DFT results

Q: What does PBEsol, harmonic give for Mg13ZnGe14Sb27P (space group P1) (element: P)?
A: The lowest non-acoustic phonon frequency at Γ using the PBEsol functional (negative values denote imaginary modes) is 32 cm⁻¹, the PBEsol maximum zone-center phonon frequency without the nonanalytic term is 333 cm⁻¹, the PBEsol frequency of the most unstable phonon mode (negative, or 0 if no mode is unstable) is 0 cm⁻¹, the PBEsol highest phonon frequency ω_max is 333 cm⁻¹, the average phonon wavenumber in GGA-PBEsol is 152 cm⁻¹ and the edge ratio ν_high/ν_low of the lowest-frequency vibrational band gap calculated with PBEsol (1 if no gap opens) is 1.18.